Computed values

surface-bound SiBr₃Cl on silicon-terminated Mo₃Si(110) by rev-vdW-DF2 => shortest Br-Mo distance (adsorbate Br, surface Mo) 2.92 Å, Cl–Si bond distance in the adsorbate 2.04 Å, maximum Si-Br bond length within the adsorbate 2.26 Å
gas-phase dissociative ionization e⁻ + ZnEt(NiPr2) → ZnEt⁺ + NiPr2 + 2 e⁻ by ωB97M-V//ωB97X-D3(BJ) (remark: not checked against measurements) => thermochemical onset at 0 K 10.04 eV
Mo₇₂N₁₈O₁₀ in the amorphous state, melt-and-quench method by r2SCAN on PBEsol geometries (remark: a learned potential made the glass) => Fermi-level density of states 0.57 states/(eV atom)
InGaZnO₄ (amorphous), O atom (bonded to 1 In, 1 Ga and 1 Zn; 2.98 Å from the defect) at an O vacancy (charge 0; the missing O was bonded to 2 In and 1 Zn; nearest metals Zn at 1.7 Å, In at 1.8 Å, In at 2.2 Å, Zn at 2.7 Å and Zn at 3.1 Å) by r2SCAN (remark: not checked against measurements; a learned potential made the glass; with the core hole its sign may differ) => initial-state O 1s core-level shift (CLS) from the mean O binding energy in the defect-free film -0.20 eV, initial-state O 1s core-level binding energy shift relative to the same atom in the defect-free structure -0.03 eV
H-passivated Ge(001)-(2×1), reaction SiH2Cl2(g) + H* → SiHCl2* + H2(g) (exchange with a surface group; the two bonds swap partners) at a surface Ge atom, slab model with a 2.56 nm² lateral cell by transition-state theory on rev-vdW-DF2//r2SCAN+rVV10 (remark: not checked against measurements; a lower path may exist) => log10 of the reaction rate per free site in s⁻¹ from the gas at 1 Torr and 300 °C -14.2, log10 of the reaction rate per free site in s⁻¹ from the gas at 1 Torr and 400 °C -11.7, log10 of the reaction rate per free site in s⁻¹ from the gas at 1 Torr and 500 °C -9.9, log₁₀ of the first-order rate constant for reaction from the adsorbed state, in s⁻¹, at 300 °C -5.1, log₁₀ of the first-order rate constant for reaction from the adsorbed state, in s⁻¹, at 400 °C -2.5, log₁₀ of the first-order rate constant for reaction from the adsorbed state, in s⁻¹, at 500 °C -0.6
amorphous In-Ga-Zn oxide (In:Ga:Zn = 3:1:2), O atom (bonded to 3 In; 3.26 Å from the defect) at an O vacancy (charge 0; the missing O was bonded to 2 In, 1 Ga and 1 Zn; nearest metals In at 1.5 Å, In at 1.7 Å, Ga at 2.3 Å, Zn at 2.9 Å and Ga at 3.4 Å) by r2SCAN (remark: such values missed their lab check; a learned potential made the glass; includes a lasting rearrangement of the glass) => ¹⁷O QCC (C_Q) 4.24 MHz, EFG asymmetry parameter η 0.56
LuRh in Pm-3m by RPBE => a-axis length 3.393 Å; vs measured: a = 3.334 Å (CsCl type, 298 K)
anatase TiO₂ co-doped with 1 Mg substituting for Ti and 2 interstitial H per 8 formula units, most stable of the configurations tested, unstressed P1 structure, axes as in ideal anatase with a ≤ b, single-domain constant-strain values at 0 K by LDA (remark: the same calculation in r2SCAN+rVV10 missed its lab check) => large-signal εr (E ∥ b, ±1 MV/cm) 45.8, polarisation response to a 1 MV/cm field along b, in the less polarisable sense 3.92 μC/cm2, charged energy density for a b-axis field of 1 MV/cm with the dielectrically stiffer polarity 1.93 J/cm³, induced polarisation along the b axis at 1 MV/cm (softer polarity) 4.02 μC/cm2, energy-storage density W at E = 1 MV/cm (E ∥ b, softer polarity) 2.00 J/cm³
tantalum monophosphide in I4₁md, freestanding NW (wire axis ∥ [100], D = 1.2 nm), 24 atoms per unit cell, composition Ta₁₂P₁₂ by RPBE on rescaled r2SCAN geometries (remark: this method missed its lab check on elements' work functions) => work function 4.22 eV
fourth transition state in the aqueous cleavage of the Si-N bond of Si(NH2)3-NH2 (a cluster model of silicon nitride) by water (helped by acetic acid), 3 further explicit waters, etchant at 1 mol/L, associative path; at this point: Si-N breaks by ωB97M-V/SMD//B3LYP-D4 => Wiberg index of the scissile Si–N bond to the leaving group 0.08, IAO charge on the central Si atom 1.81 e, IAO charge q(N) of the leaving atom -0.86 e
a free-standing (100) film of 6 cation layers cut from rutile (P42/mnm) SnO2, bare by r2SCAN+rVV10 (remark: not checked against measurements; the k-mesh can miss a band edge) => electron affinity from the bulk CBM, averaged over both surfaces 6.58 eV
the gas-phase reaction [Zr(OH)4]2 → 2 Zr(OH)4 by PBE0-D3(BJ) (remark: not checked against measurements) => dissociation enthalpy at 298 K 128.5 kJ mol⁻¹, reaction entropy ΔSr (298 K, 1 bar) 240 J/(mol K)
low quartz (silicon(IV) oxide), Si vacancy defect (Vac_Si), spin magnetic moments of 1 and 0 μB in charge states -3 and -4, respectively, metastable in charge state -4 by r2SCAN (remark: an unsure charge correction; other motions may carry the capture; one vibration describes it poorly; such barriers missed their lab check, and real ones can be far lower) => activation barrier for capture of a hole at charge -4, Marcus model 2.47 eV
pyrite-type nickel diphosphide, cell and coordinates from the r²SCAN meta-GGA by r2SCAN (remark: its Fermi surface is small, so slight doping could change this greatly; it has a gap, or nearly one, in some functional, so may be no metal) => ρλ at constant λ 213 ×10⁻¹⁶ Ω m²
vacuum-separated HfO₂ (001) slab containing 4 cation planes and constructed from the tetragonal structure (space group P42/nmc), indices w.r.t. 3.6×3.6×5.2 Å cell, O swapped for 2 F on both sides, 2× per side per 25 Å² by r2SCAN on r2SCAN+rVV10 geometries (remark: not checked against measurements) => energy of the parent bulk crystal relative to the bulk monoclinic (P21/c) phase 147.5 meV per cation
Hf(NEt2)4 adsorbed on Si(100)-(2×1), with one OH and one H on each dimer, and every OH on the same side of the row, intact molecule, surface coverage 0.42 nm^-2 by r2SCAN+rVV10 (remark: at best metastable, as a reacted form is lower in r2SCAN+rVV10) => O-H(surf)···N hydrogen bond length (shortest, H···N) 1.65 Å, largest change in Hf-N bond length on adsorption 0.058 Å, largest adsorption-induced change in C-C bond length -0.015 Å, largest change in C-N bond length on adsorption 0.015 Å
perovskite SrTiO3 with 1 Al for Ti and 1 Nb for Ti in 8 formula units, lowest arrangement found, stress-free, space group Pm, pseudocubic axes a ≤ b ≤ c by LDA (remark: the same calculation in PBEsol on the r2SCAN+rVV10 structure missed its lab check) => electronic contribution to the permittivity along a 5.85, relative permittivity at optical frequencies for E ∥ b 5.85, electronic (ion-clamped) permittivity along c 5.95
N2 adsorbed on Si-terminated CoSi2(111) precovered with 16.1 Si per nm², 1.12 nm² cell by rev-vdW-DF2 => net QTAIM charge on the adsorbate -0.03 e, change in work function due to adsorption -0.02 eV, maximum harmonic vibrational wavenumber of the adsorbate 2342 cm-1
BuOH adsorbed on hydroxylated monoclinic ZrO2(-111), with 4.5 bridging OH per nm², intact molecule, surface coverage 0.75 nm^-2 by HSE06-D3//r2SCAN+rVV10 (remark: not checked against measurements; a bond of the surface opens) => E_ads (negative for stable adsorption) -1.61 eV
4H-carborundum, Ti at the Si position (Ti_Si), 4H polytype, charge -1, spin 1/2, on the quasi-cubic site of Si, about C1 symmetry, nucleus: Ti with 4 C at 2.02 to 2.12 Å, part of the defect and with the most spin by r2SCAN on HSE06 geometries (remark: not checked against measurements; not fully relaxed; sensitive to the k-mesh) => CQ(⁴⁷Ti) 23.4 MHz
Al₆Re in Cmcm, Al–Re vacancy pair by PBEsol + transition-state theory with r2SCAN vibrations (remark: the same calculation in r2SCAN missed its lab check on diffusion in compounds; a lower path may exist; may depend on the cell's size) => log10 of the defect diffusion coefficient along the b axis in cm²/s at 300 °C -31.6
reaction 2 NH* → NH2* + N* on Hf/N-terminated HfN(100) by optB88-vdW//rev-vdW-DF2 (remark: the same calculation in rev-vdW-DF2 missed its lab check; the program warned about an electronic state; a lower minimum lies just before the saddle) => activation energy relative to the separately adsorbed reactants 0.82 eV
the gas-phase dissociation nPrSH → CH3CH2CHSH + H, parent molecule: 1-propanethiol by B2GP-PLYP-D3(BJ)//ωB97X-D3(BJ) (remark: not checked against measurements) => ΔE_diss(0 K) 3.89 eV
amorphous Si3N4 with 4.3 NH2 and 4.3 NH per nm², B2H6 adsorbed, 1.16 nm² cell by HSE06-D3(BJ)//r2SCAN+rVV10 (remark: not checked against measurements; one patch of a glass that a learned potential made; the slab has a lower form) => molecular adsorption energy (negative if bound) -0.45 eV
H₂PO₄⁻-promoted hydrolytic scission of the Si–N bond of the Si3N4 model cluster Si(OH)₃-NHSiH₃ in water, 1 M etchant, 3 more waters treated explicitly, associative channel by B3LYP-D4/C-PCM (remark: this method missed its lab check; ωB97M-V's Si-N barriers are far below those from measured etch rates) => Gibbs free energy at 25 °C of the upper point relative to the lower point (points taken from the ωB97M-V barrier) 52.4 kJ mol⁻¹
the reaction cyclo[CCH2CHCHCHCHCHCH]* → CH2CCHCHCHCHCHCH* on Al-terminated θ-CuAl2(001) by optB88-vdW//rev-vdW-DF2 (remark: not checked against measurements) => ΔrE for separately adsorbed species -0.76 eV
Sr2HfO4 in P42/ncm by LDA (remark: this method missed its lab check) => theoretical band-gap energy 3.65 eV
dissociation of adsorbed CH₃Cl into CH₃* and Cl* on Al-terminated Al₃Ta(110) by harmonic transition-state theory on optB88-vdW//rev-vdW-DF2 (remark: the same calculation in rev-vdW-DF2 missed its lab check on barriers) => log10(k1/s⁻¹), forward step, T = 200 °C 7.2, log10(k1/s⁻¹), forward step, T = 300 °C 8.1, log10(k1/s⁻¹), forward step, T = 400 °C 8.8, log₁₀(k_−1/s⁻¹), reverse step, per site with θ = 1 for each reacting adsorbate, T = 300 °C -8.5, reactive sticking coefficient at 300 °C (log10) -3.4
gas-phase ion-pair formation e⁻ + Al(CH2SiMe3)Cl2 → AlCl2⁻ + CH2SiMe3⁺ (rearranged) + e⁻ by PBE0-D3(BJ)//ωB97X-D3(BJ) (remark: not checked against measurements) => thermochemical onset at 0 K 7.70 eV
gas-phase dissociative ionization e⁻ + AsEt → As⁺ + C2H5 + 2 e⁻ by r2SCAN-D4//ωB97X-D3(BJ) (remark: not checked against measurements; an atom's spin-orbit lowering may be too small) => thermochemical onset at 0 K 12.14 eV
hydrogenated amorphous silicon carbonitride (SiCN:H) with 39% H (modelled as Si36N22C28H54), reaction Si-H + H2S → Si-SH + H2 of one molecule with one Si-H bond, at one 1.5 Å bond picked as typical, with the attacked Si bonded to 1 H, 1 N and 2 C, and the leaving H to 1 Si by r2SCAN+rVV10 (remark: not checked against measurements; the glass is a bond-switching model) => reactant complex energy with respect to the isolated molecule and the empty glass -0.46 eV
gaseous CH3NCCHC(CH3)NCH3 by ωB97M-V//ωB97X-D3(BJ) (remark: not checked against measurements) => adiabatic ionization energy 7.27 eV